{"formula": "Ta5Si3", "sg": "Fmmm", "xc": "r²SCAN+SOC", "electronic density of states near the Fermi level (within about 0.4 eV) [states/eV per atom]": 0.342}
{"formula": "Ga2NiPd3La2", "sg": "P3m1, trigonal", "case": "neutral interstitial Pd (Pd_i), 32-site supercell", "xc": "MS-PBEl", "remark": "doubtful: a label or description may not fit the structure that was computed", "electronic density of states near the Fermi level (within about 0.4 eV) [states/eV per atom]": 0.578}
{"formula": "ZnFeO3", "sg": "R-3, rhombohedral", "case": "Cd at the Zn position (Cd_Zn), 1/8 substitution", "xc": "DFT-PBEsol", "remark": "doubtful: the cell isn't fully relaxed", "electronic density of states near the Fermi level (within about 0.4 eV) [states/eV per atom]": 0.519, "spin polarisation in the vicinity of the Fermi level [%]": -97.20, "net magnetic moment of the simulation cell (spin only) [Bohr magnetons]": 16, "largest single-site spin moment (m_max) [Bohr magnetons]": 1.606}
{"formula": "Au3La2", "sg": "I4/mmm, tetragonal", "xc": "DFT (LDA)", "electronic density of states near the Fermi level (within about 0.4 eV) [states/eV per atom]": 0.645}
{"formula": "MoSi2", "sg": "Pnma, orthorhombic", "case": "Re at the Mo position (Re_Mo), Re doping level: 25%", "xc": "r²SCAN+SOC", "electronic density of states near the Fermi level (within about 0.4 eV) [states/eV per atom]": 0.186}
{"formula": "Nb2TaSi2", "sg": "P4/mbm, tetragonal", "case": "neutral missing Nb atom (v_Nb), 30-site supercell", "xc": "r²SCAN+D3(BJ)+SOC", "electronic density of states near the Fermi level (within about 0.4 eV) [states/eV per atom]": 0.395}
{"formula": "AlInMg", "sg": "I4mm, tetragonal", "case": "neutral missing In atom (v_In), 27-site supercell", "xc": "DFT (LDA)", "electronic density of states near the Fermi level (within about 0.4 eV) [states/eV per atom]": 0.448}
{"formula": "Ni12PtSb3", "sg": "P4/mmm, tetragonal", "case": "Co at the Ni position (Co_Ni) (site 5 of 5), Co doping level: 8.33%", "xc": "BEEF-vdW", "electronic density of states near the Fermi level (within about 0.4 eV) [states/eV per atom]": 1.189, "spin polarisation in the vicinity of the Fermi level [%]": -13.48, "net magnetic moment of the simulation cell (spin only) [Bohr magnetons]": 1.509, "largest single-site spin moment (m_max) [Bohr magnetons]": 0.367}
{"formula": "WNb2Hf2C5", "sg": "R3m, rhombohedral", "xc": "DFT-PBEsol", "electronic density of states near the Fermi level (within about 0.4 eV) [states/eV per atom]": 0.285}
{"formula": "Ag2PO4", "sg": "I4/mmm, tetragonal", "xc": "DFT-HSE06", "electronic density of states near the Fermi level (within about 0.4 eV) [states/eV per atom]": 0.324}
{"formula": "Cu2CdSnSe2Te2", "sg": "Fmm2", "case": "Ag substituting for Cu, 1 in 8", "xc": "r²SCAN+rVV10", "electronic density of states near the Fermi level (within about 0.4 eV) [states/eV per atom]": 0.114}
{"formula": "D022 Al3V", "case": "Ru at the Al position (Ru_Al) (site 2 of 2), 1/27 substitution", "xc": "DFT-HSE06", "electronic density of states near the Fermi level (within about 0.4 eV) [states/eV per atom]": 0.361}
{"formula": "Co3NbTi2", "sg": "Imma, orthorhombic", "case": "neutral Ti antisite on the Nb site (Ti_Nb), 24-site supercell", "xc": "MVS", "electronic density of states near the Fermi level (within about 0.4 eV) [states/eV per atom]": 0.849}
{"formula": "In2AsSb", "sg": "P4/nmm", "case": "S substituting for As, 1 in 8", "xc": "rMS-RPBEl", "electronic density of states near the Fermi level (within about 0.4 eV) [states/eV per atom]": 0.377}
{"formula": "ZnNi6Ru", "sg": "P4/mmm, tetragonal", "case": "neutral missing Ru atom (v_Ru), 32-site supercell", "xc": "DFT-r2SCAN", "electronic density of states near the Fermi level (within about 0.4 eV) [states/eV per atom]": 0.824, "spin polarisation in the vicinity of the Fermi level [%]": -33.01, "net magnetic moment of the simulation cell (spin only) [Bohr magnetons]": 18.65, "largest single-site spin moment (m_max) [Bohr magnetons]": 1.675}
{"formula": "NiCoSi", "sg": "Pnma, orthorhombic", "case": "Cr at the Si position (Cr_Si), 1/8 substitution", "xc": "HSE12", "remark": "doubtful: the average over energy may be far from the value at the Fermi level itself, and can even change the other way", "electronic density of states near the Fermi level (within about 0.4 eV) [states/eV per atom]": 0.303}
{"formula": "Mg2LaPt2", "sg": "P2/m", "case": "Sn substituting for Mg, 1 in 12", "xc": "optPBE-vdW", "electronic density of states near the Fermi level (within about 0.4 eV) [states/eV per atom]": 0.549}
{"formula": "SrRh6GeAs3", "sg": "P-6m2", "case": "neutral Ge-on-As antisite, 33-atom cell", "xc": "BEEF-vdW", "electronic density of states near the Fermi level (within about 0.4 eV) [states/eV per atom]": 0.462}
{"formula": "Sc5GeTe5", "sg": "P-1, triclinic", "case": "Se at the Te position (Se_Te) (site 3 of 3), 1/15 substitution", "xc": "DFT-HSE06", "electronic density of states near the Fermi level (within about 0.4 eV) [states/eV per atom]": 0.241}
{"formula": "Ni3Pd3PtFe", "sg": "P-4m2, tetragonal", "xc": "BEEF-vdW", "electronic density of states near the Fermi level (within about 0.4 eV) [states/eV per atom]": 1.176, "spin polarisation in the vicinity of the Fermi level [%]": -52.44, "largest single-site spin moment (m_max) [Bohr magnetons]": 3.094}
{"formula": "Zr4As3", "sg": "I-43d, cubic", "xc": "DFT-PBEsol", "electronic density of states near the Fermi level (within about 0.4 eV) [states/eV per atom]": 0.620}
{"formula": "Ti2Sn", "sg": "I4/mmm", "case": "neutral O interstitial, 27-atom cell", "xc": "DFT (LDA)", "electronic density of states near the Fermi level (within about 0.4 eV) [states/eV per atom]": 0.952}
{"formula": "W4C3", "sg": "I4/mmm, tetragonal", "case": "N at the C position (N_C) (site 2 of 2), 1/15 substitution", "xc": "SG4", "electronic density of states near the Fermi level (within about 0.4 eV) [states/eV per atom]": 0.398}
{"formula": "HfSi2", "sg": "C2/c, monoclinic", "case": "Ga at the Hf position (Ga_Hf), 1/10 substitution", "xc": "r²SCAN+SOC", "electronic density of states near the Fermi level (within about 0.4 eV) [states/eV per atom]": 0.252}